We ran DFT-r2SCAN on the monoclinic MoIrPt<sub>2</sub>(001) surface (C2/m) (slab: large) and found that its adsorption energy of H2O by r2SCAN is -0.63 eV, its adsorption energy of NH3 by r2SCAN is -1.26 eV and its adsorption energy of H2O less that of NH3 by r2SCAN is 0.63 eV.

We ran DFT-r2SCAN on the orthorhombic Mn<sub>2</sub>Co<sub>3</sub>Ga(010) surface (Cmmm) and found that its adsorption energy of H2O by r2SCAN is -0.48 eV, its adsorption energy of NH3 by r2SCAN is -0.78 eV and its adsorption energy of H2O less that of NH3 by r2SCAN is 0.30 eV.

We ran DFT-r2SCAN on the (01-12) surface of CuAuO2 (R-3m) (slab: large) and found that its adsorption energy of H2O by r2SCAN is -0.64 eV, its adsorption energy of NH3 by r2SCAN is -0.95 eV and its adsorption energy of H2O less that of NH3 by r2SCAN is 0.31 eV.

When monoclinic Ni<sub>26</sub>Pt<sub>5</sub>AuSnGe<sub>30</sub>B (Pm) (slab: large) is calculated with DFT-r2SCAN, the adsorption energy of H2O by r2SCAN is -0.53 eV.

We ran DFT-r2SCAN on the (010) surface of Mg2Pt2Ru3IrO16 (Imm2) (slab: large) and found that its adsorption energy of H2O by r2SCAN is -1.47 eV, its adsorption energy of NH3 by r2SCAN is -2.29 eV and its adsorption energy of H2O less that of NH3 by r2SCAN is 0.82 eV.

When the (10-10) surface of ReB2-type RuB2 (P63/mmc) (slab: large) is calculated with DFT-r2SCAN, the adsorption energy of H2O by r2SCAN is -0.70 eV, the adsorption energy of NH3 by r2SCAN is -1.50 eV and the adsorption energy of H2O less that of NH3 by r2SCAN is 0.81 eV.

We ran DFT-r2SCAN on the cubic IrAg<sub>27</sub>Al<sub>4</sub>(111) surface (Pm-3m) (slab: large) and found that its adsorption energy of H2O by r2SCAN is -0.37 eV, its adsorption energy of NH3 by r2SCAN is -1.01 eV and its adsorption energy of H2O less that of NH3 by r2SCAN is 0.64 eV.

When the (111) surface of Cu6InO8 (Fm-3m) (slab: large) is calculated with DFT-r2SCAN, the adsorption energy of H2O by r2SCAN is -0.61 eV.